Calculated properties

According to hybrid DFT (HSE06), MnAgLi$_2$Cl$_6$ (space group P1, triclinic) has a computed max. energy gap near E$_F$ of 2.159 eV, a computed E$_{gap}$ (HOMO-LUMO) of 0.738 eV and a maximum local spin moment of 3.999 μ_B.
According to hybrid DFT (HSE06), the neutral sulfur vacancy (site 1 of 8) in Zn$_7$HgS$_8$ (space group Cm, monoclinic) (32-atom host supercell) has a computed max. energy gap near E$_F$ of 2.421 eV and a computed E$_{gap}$ (HOMO-LUMO) of 2.421 eV.
At the DSH level, a neutral Mg vacancy in MgInBr3 (space group Pnma) (40-atom cell) shows a computed max. energy gap near E$_F$ of 2.628 eV and a computed E$_{gap}$ (HOMO-LUMO) of 2.628 eV.
At the B1WC level, tellurium at the tin position in cadmium tin diphosphide chalcopyrite (on 1 of 8 sublattice sites) shows a computed max. energy gap near E$_F$ of 0.582 eV and a computed E$_{gap}$ (HOMO-LUMO) of 0.582 eV. When undoped CdSnP2 (chalcopyrite, I-42d) is measured, the band gap is 1.16 eV.
At the r²SCAN+rVV10 level, AlGaS$_2$Se (space group Cm, monoclinic) shows a computed max. energy gap near E$_F$ of 2.368 eV and a computed E$_{gap}$ (HOMO-LUMO) of 2.368 eV.
According to hybrid DFT (HSE06), K$_2$PdF$_4$ (potassium tetrafluoropalladate(II)) (space group P4/mmm, tetragonal) (remark: doubtful) has a computed max. energy gap near E$_F$ of 3.521 eV.
According to AM05, Cd$_3$SSe$_2$ (space group P3m1, trigonal) has a computed max. energy gap near E$_F$ of 0.722 eV and a computed E$_{gap}$ (HOMO-LUMO) of 0.722 eV.
According to HSE12s, stannite-type ZnCu$_2$GeTe$_4$ (remark: doubtful) has a computed max. energy gap near E$_F$ of 0.449 eV.
According to DFT-PBEsol, Zn$_{17}$BS$_{18}$ (space group R3m, rhombohedral) (remark: doubtful: the moment doesn't fit the electron count, so bands are partly filled on this k-mesh) has a computed max. energy gap near E$_F$ of 2.095 eV and a computed E$_{gap}$ (HOMO-LUMO) of 0.000 eV.
At the DFT (LDA) level, fluorine at the oxygen position (4-fold site) in CaTiO$_3$ (calcium titanium trioxide) (space group Imma, orthorhombic) (on 1 of 24 sublattice sites) shows a computed max. energy gap near E$_F$ of 2.307 eV and a computed E$_{gap}$ (HOMO-LUMO) of 0.000 eV. Measurements on undoped CaTiO3 (orthorhombic, Pnma) find a band gap of 3.6 eV.
At the hybrid DFT (HSE06) level, chromium at the magnesium position in MgAl$_2$O$_4$ (magnesium aluminium oxide) (space group I4$_1$/amd, tetragonal) (on 1 of 4 sublattice sites) (remark: doubtful) shows a computed max. energy gap near E$_F$ of 2.978 eV.
According to CAM-B3LYP, iodine at the bromine position (15-fold site) in Sr$_7$H$_{12}$Br$_2$ (space group P-6, hexagonal) (on 1 of 6 sublattice sites) has a computed max. energy gap near E$_F$ of 8.039 eV and a computed E$_{gap}$ (HOMO-LUMO) of 8.039 eV.